{"formula": "NbW₂S₄Se₂", "sg": "P3̄m1", "xc": "GFN1-xTB (tight binding)", "V/N [Å³ per atom]": 16.5}
{"formula": "ZrIr₇", "sg": "Fm3̄m", "xc": "PET-OMat-S (machine-learned potential)", "V/N [Å³ per atom]": 15.1}
{"formula": "AsGaO2S", "sg": "P4mm", "xc": "GGA-PBEsol", "V/N [Å³ per atom]": 14.1}
{"formula": "V₆MoFe", "sg": "Pm3̄", "xc": "SCAN+rVV10", "V/N [Å³ per atom]": 13.0}
{"formula": "Pb3MgS4", "sg": "Pmn21", "xc": "r²SCAN", "V/N [Å³ per atom]": 25.1}
{"formula": "PdAg₂Se", "sg": "Cmcm", "xc": "PET-OMAD-S (machine-learned potential)", "V/N [Å³ per atom]": 17.6}
{"formula": "Ag₁₂Bi₃Sn", "sg": "P4/mmm", "xc": "r²SCAN", "V/N [Å³ per atom]": 20.0}
{"formula": "VNb₇", "sg": "P4/mmm", "xc": "GGA-PBEsol", "V/N [Å³ per atom]": 17.0}